According to DFT (PBE), rhombohedral PdNi3 in R-3m (magnetic moments reversed on every other (11-20) plane) (remark: doubtful) has a DOS near EF (about ±0.4 eV) of 2.019 states/eV per atom.
At the DFT-LDA level, rhombohedral RuCo2PtSi8 in R3m shows a DOS near EF (about ±0.4 eV) of 0.348 states/eV per atom.